Calculations on Bi_i in amorphous Ti$_{42}$C$_{17}$N$_{41}$ (relaxation started from the biggest holes in the network, averaged over sites) with r2SCAN (remark: a learned potential made the glass) yield a Bader charge of Bi (at the easiest hop's saddle) of 0.39 e, a Bader volume of Bi (at the easiest hop's saddle) of 27.1 Å³, a magnetic moment of Bi (at the easiest hop's saddle) of 0.0 μB and a distance from Bi to its nearest atom (at the easiest hop's saddle) of 2.36 Å.
With r2SCAN+rVV10, we obtain for the band of the antisymmetric N-H stretch of hydrogen-bonded NH2 bonded to Hf and Si (one mode per cell) at the reacting site before the step N-HfCl3* + NH3 → N-HfCl2(NH2)* + HCl (earlier: HfCl4 binds at N-H and loses Cl as HCl) on β-Si$_{3}$N$_{4}$(0001) surface terminated with 6.0 NH$_{2}$ and 6.0 NH per nm² (supercell cross-section 1.5 nm²) (remark: not checked against measurements) an infrared intensity (per cell, field normal to the surface) of 23 km/mol.